Computed values

AlInAs$_2$(112) [zincblende (110)]/InSb(110) stack / r2SCAN+rVV10 / interfacial work of separation 0.627 J m⁻² / closest atomic contact across the interface 2.65 Å / interface dipole 0.231 eV
Ba2MgGe2O7 in P-421m / DFT (r2SCAN) / magnetic moment per atom 0.0 μB per atom
Zr$_6$ZnTl in Pm-3 / DFT (r2SCAN) / shear modulus G 61 GPa / E 152 GPa
PdGa(100)/ZnSiAs$_2$(100) stack / r2SCAN+rVV10 / closest atomic contact across the interface 2.36 Å / interface dipole -0.263 eV